{"compound": "Ca2Pd4SnSb3", "space_group": "P-4m2", "method": "r2SCAN", "volume-specific absorption cross-section σ_abs/V of a small sphere in H₂O (400–700 nm) [μm²/μm³]": 30, "volume-specific absorption cross-section σ_abs/V of a small sphere in H₂O (700–1350 nm) [μm²/μm³]": 5.8}
{"compound": "NaGdP2S6", "space_group": "P-1", "method": "r2SCAN", "spin splitting between the valence band edges [eV]": 0.02, "energy of the other spin channel's band edge above the conduction band minimum [eV]": 0.26}
{"compound": "GdFeSb3", "space_group": "Pbcm", "method": "r2SCAN", "5d-projected electron count per Gd site in the occupied bands": 2.2, "occupied Gd 5d band center relative to the Fermi level [eV]": -2.84, "4f-projected electron count per Gd site in the occupied bands": 7.1, "occupied Gd 4f band center relative to the Fermi level [eV]": -5.70, "3d-projected electron count per Fe site in the occupied bands": 6.8, "occupied Fe 3d band center relative to the Fermi level [eV]": -2.66}
{"compound": "CaRh4As2", "space_group": "P42/mnm", "method": "r2SCAN", "unscreened Drude plasma energy [eV]": 4.02, "minimum Drude plasma frequency over polarization directions [eV]": 2.96, "lowest plasmon energy [eV]": 15.99, "Q_LSP (−ε′/ε″) at 633 nm": 0.27, "total solar absorptance of an opaque surface [%]": 38, "visible light transmittance of a 10 nm film [%]": 20}
{"compound": "Nb5GaSb2", "space_group": "I4/mcm", "method": "r2SCAN", "absolute value of the nuclear quadrupole coupling constant of antimony [MHz]": 185, "highest-frequency Sb NQR line [MHz]": 54.2}
{"compound": "Bi2WO6 (BWO)", "space_group": "Aea2", "method": "r2SCAN", "conduction-band density-of-states effective mass [m₀]": 3.2, "effective conduction band density of states (300 K) [per cm³]": 1.5e+20, "energy distance from the lowest conduction band to the next [eV]": 0.86, "effective hole mass [m₀]": 3.7, "density of states effective mass of holes [m₀]": 4.5, "valence-band effective DOS at 300 K [per cm³]": 2.4e+20}
{"compound": "C10H9Cl3IO4S4", "space_group": "P-1", "method": "r2SCAN+rVV10", "formation energy [eV/atom]": -0.02}
{"compound": "CaCuIn3", "space_group": "I4mm", "method": "r2SCAN", "formation energy [eV/atom]": -0.34}
{"compound": "In7Ga3Sn2", "space_group": "P2/m", "system": "Mössbauer hyperfine parameters of 119Sn", "method": "r2SCAN", "Sn Mössbauer shift δ (w.r.t. CaSnO3 or SnO2) [mm/s]": 2.47, "Mössbauer quadrupole splitting of tin [mm/s]": -0.63, "Vzz at the Sn nucleus [×10²¹ V/m²]": 7.47, "asymmetry parameter η of the Sn EFG tensor": 0.25}
{"compound": "Sc3Co6P5", "space_group": "Pmmn", "method": "r2SCAN", "Sc-3d N(EF) per eV per Sc atom": 0.48, "Co-3d N(EF) per eV per Co atom": 0.69, "P-3p N(EF) per eV per P atom": 0.20}
{"compound": "Na2BaCeBr8", "space_group": "P2/m", "method": "r2SCAN+rVV10", "VB1–VB2 splitting [eV]": 0.40}
{"compound": "CeCd2MnO6", "space_group": "P21/c", "method": "r2SCAN+U", "E_hull [meV atom⁻¹]": 108, "crystallographic density Dx [g/cm³]": 7.01}